Calculated properties

* hexagonal AuCd in P63/mmc, #194: DFT (PBEsol) basal-plane resistivity scaling figure of merit (ρ0λ) 11.81 10⁻¹⁶ Ω m², c-axis resistivity–mean free path product 11.70 10⁻¹⁶ Ω m²
* hexagonal NbC2 in P6/mmm, #191, lattice parameters set to NbB2 values: DFT (PBEsol) basal-plane resistivity scaling figure of merit (ρ0λ) 4.288 10⁻¹⁶ Ω m², c-axis resistivity–mean free path product 4.459 10⁻¹⁶ Ω m²
* InPd in P-6m2: DFT (PBEsol) basal-plane resistivity scaling figure of merit (ρ0λ) 9.980 10⁻¹⁶ Ω m², c-axis resistivity–mean free path product 8.512 10⁻¹⁶ Ω m²
* AlB2-type MgB2 in P6/mmm, #191, -0.8% uniaxial strain parallel to [0001]: DFT (r2SCAN) basal-plane resistivity scaling figure of merit (ρ0λ) 8.665 10⁻¹⁶ Ω m², c-axis resistivity–mean free path product 10.51 10⁻¹⁶ Ω m², strain energy Es 0.445 meV/atom, uniaxial stress σ (positive in tension) -2.301 GPa
* hcp Os, 4.5 GPa: DFT (r2SCAN) basal-plane resistivity scaling figure of merit (ρ0λ) 6.459 10⁻¹⁶ Ω m², c-axis resistivity–mean free path product 4.312 10⁻¹⁶ Ω m²
* tetragonal WTaAl2 in P4/mmm, #123: DFT (PBEsol) basal-plane resistivity scaling figure of merit (ρ0λ) 7.838 10⁻¹⁶ Ω m², c-axis resistivity–mean free path product 9.175 10⁻¹⁶ Ω m²
* cubic AuGa2 in Fm-3m, #225, -1.2% uniaxial strain parallel to [001]: DFT (r2SCAN) basal-plane resistivity scaling figure of merit (ρ0λ) 10.45 10⁻¹⁶ Ω m², c-axis resistivity–mean free path product 11.19 10⁻¹⁶ Ω m², strain energy Es 0.088 meV/atom, uniaxial stress σ (positive in tension) -0.266 GPa
* D022 TiAl3 in I4/mmm, #139, under uniaxial strain of +1.6% in the [001] direction, other dimensions fixed: DFT (r2SCAN) basal-plane resistivity scaling figure of merit (ρ0λ) 13.98 10⁻¹⁶ Ω m², c-axis resistivity–mean free path product 15.71 10⁻¹⁶ Ω m², strain energy Es 2.973 meV/atom, uniaxial stress σ (positive in tension) 3.696 GPa
* rhombohedral RuNi in R-3m, #166: DFT (PBEsol) basal-plane resistivity scaling figure of merit (ρ0λ) 4.582 10⁻¹⁶ Ω m², c-axis resistivity–mean free path product 4.993 10⁻¹⁶ Ω m²
* trigonal NbVC in P3m1, #156: DFT (r2SCAN) basal-plane resistivity scaling figure of merit (ρ0λ) 26.05 10⁻¹⁶ Ω m², c-axis resistivity–mean free path product 21.95 10⁻¹⁶ Ω m²
* hcp Li in P63/mmc: DFT (r2SCAN) basal-plane resistivity scaling figure of merit (ρ0λ) 9.650 10⁻¹⁶ Ω m², c-axis resistivity–mean free path product 10.09 10⁻¹⁶ Ω m²
* MoSi2-type Ti2Pd in I4/mmm, #139, under biaxial strain of +1.5% in the (001) plane, other dimensions fixed: DFT (PBEsol) basal-plane resistivity scaling figure of merit (ρ0λ) 10.24 10⁻¹⁶ Ω m², c-axis resistivity–mean free path product 14.42 10⁻¹⁶ Ω m², strain energy Es 7.418 meV/atom, avg. in-plane stress (+ = tension) 4.947 GPa
* hexagonal MoP in P-6m2, #187: DFT (r2SCAN) basal-plane resistivity scaling figure of merit (ρ0λ) 12.96 10⁻¹⁶ Ω m², c-axis resistivity–mean free path product 9.161 10⁻¹⁶ Ω m²
* TaNb2CN2 in P3m1: DFT (PBEsol) basal-plane resistivity scaling figure of merit (ρ0λ) 10.95 10⁻¹⁶ Ω m², c-axis resistivity–mean free path product 34.75 10⁻¹⁶ Ω m², Voigt-Reuss-Hill Poisson ratio ν_VRH 0.237, longitudinal wave speed cL in a polycrystal 7.625 km s⁻¹, transverse elastic wave velocity in the polycrystal 4.476 km s⁻¹, Debye temperature from elastic constants 667.5 K
* γ-TiAl in P4/mmm, #123, 15 GPa: vdW-DF-cx basal-plane resistivity scaling figure of merit (ρ0λ) 7.293 10⁻¹⁶ Ω m², c-axis resistivity–mean free path product 9.574 10⁻¹⁶ Ω m²
* tetragonal TaTiC2 in P-4m2, #115, lattice parameters set to TaSiC2 values: DFT (PBEsol) basal-plane resistivity scaling figure of merit (ρ0λ) 11.21 10⁻¹⁶ Ω m², c-axis resistivity–mean free path product 13.54 10⁻¹⁶ Ω m²
* V2WCN2 in P3m1: DFT (r2SCAN) basal-plane resistivity scaling figure of merit (ρ0λ) 29.18 10⁻¹⁶ Ω m², c-axis resistivity–mean free path product 94.93 10⁻¹⁶ Ω m², Voigt-Reuss-Hill Poisson ratio ν_VRH 0.202, longitudinal wave speed cL in a polycrystal 8.547 km s⁻¹, transverse elastic wave velocity in the polycrystal 5.223 km s⁻¹, Debye temperature from elastic constants 818.3 K
* IrCuGa2 in P4/mmm, on the lattice of IrCuAl2: DFT (PBEsol) basal-plane resistivity scaling figure of merit (ρ0λ) 17.50 10⁻¹⁶ Ω m², c-axis resistivity–mean free path product 8.974 10⁻¹⁶ Ω m²
* trigonal MoNbSi in P3m1, #156, lattice parameters set to TaNbSi values: DFT (PBEsol) basal-plane resistivity scaling figure of merit (ρ0λ) 8.267 10⁻¹⁶ Ω m², c-axis resistivity–mean free path product 8.812 10⁻¹⁶ Ω m²
* rhombohedral Ca2N in R-3m, #166: revPBE basal-plane resistivity scaling figure of merit (ρ0λ) 22.49 10⁻¹⁶ Ω m², c-axis resistivity–mean free path product 304.8 10⁻¹⁶ Ω m²
* TiNb3 in P4/mmm, on the lattice of TiW3: DFT (PBEsol) basal-plane resistivity scaling figure of merit (ρ0λ) 3.757 10⁻¹⁶ Ω m², c-axis resistivity–mean free path product 4.625 10⁻¹⁶ Ω m²
* alpha-Ta, -0.5% (001) biaxial strain: DFT (PBE) basal-plane resistivity scaling figure of merit (ρ0λ) 4.078 10⁻¹⁶ Ω m², c-axis resistivity–mean free path product 4.199 10⁻¹⁶ Ω m²
* α-Ti, +1.6% (0001) biaxial strain: DFT (PBEsol) basal-plane resistivity scaling figure of merit (ρ0λ) 11.80 10⁻¹⁶ Ω m², c-axis resistivity–mean free path product 10.70 10⁻¹⁶ Ω m², strain energy Es 4.850 meV/atom, avg. in-plane stress (+ = tension) 3.103 GPa
* trigonal RuIrAgMo in P3m1, #156: DFT (r2SCAN) basal-plane resistivity scaling figure of merit (ρ0λ) 6.250 10⁻¹⁶ Ω m², c-axis resistivity–mean free path product 15.51 10⁻¹⁶ Ω m²
* B11 TiAu in P4/nmm, #129: DFT (r2SCAN) basal-plane resistivity scaling figure of merit (ρ0λ) 11.26 10⁻¹⁶ Ω m², c-axis resistivity–mean free path product 27.10 10⁻¹⁶ Ω m²
* tetragonal Ti2WRu3 in P4/mmm, #123: DFT (PBEsol) basal-plane resistivity scaling figure of merit (ρ0λ) 9.298 10⁻¹⁶ Ω m², c-axis resistivity–mean free path product 11.32 10⁻¹⁶ Ω m², Voigt-Reuss-Hill Poisson ratio ν_VRH 0.312, longitudinal wave speed cL in a polycrystal 6.065 km s⁻¹, transverse elastic wave velocity in the polycrystal 3.173 km s⁻¹, Debye temperature from elastic constants 435.9 K
* Cu in Fm-3m, +2% uniaxial strain along [111]: DFT (r2SCAN) basal-plane resistivity scaling figure of merit (ρ0λ) 6.612 10⁻¹⁶ Ω m², c-axis resistivity–mean free path product 6.677 10⁻¹⁶ Ω m², strain energy Es 2.587 meV/atom, uniaxial stress σ (positive in tension) 3.967 GPa
* rhombohedral AlZrC2 in R-3m, #166, lattice parameters set to HfZrC2 values: DFT (PBEsol) basal-plane resistivity scaling figure of merit (ρ0λ) 8.063 10⁻¹⁶ Ω m², c-axis resistivity–mean free path product 10.96 10⁻¹⁶ Ω m²
* L10 AuCu in P4/mmm: DFT (PBEsol) basal-plane resistivity scaling figure of merit (ρ0λ) 7.980 10⁻¹⁶ Ω m², c-axis resistivity–mean free path product 8.780 10⁻¹⁶ Ω m²
* NbGa3 in I4/mmm: DFT (PBEsol) basal-plane resistivity scaling figure of merit (ρ0λ) 53.59 10⁻¹⁶ Ω m², c-axis resistivity–mean free path product 35.07 10⁻¹⁶ Ω m²
* O3-NaTiO2: DFT (PBEsol) basal-plane resistivity scaling figure of merit (ρ0λ) 8.271 10⁻¹⁶ Ω m², c-axis resistivity–mean free path product 203.0 10⁻¹⁶ Ω m²
* hexagonal close-packed Ag: DFT (PBEsol) basal-plane resistivity scaling figure of merit (ρ0λ) 7.986 10⁻¹⁶ Ω m², c-axis resistivity–mean free path product 8.749 10⁻¹⁶ Ω m²